Formula, Symmetry, Theory, Calculated least direct gap [eV]
Cs3TlI4, R-3m, HSE06, 4.16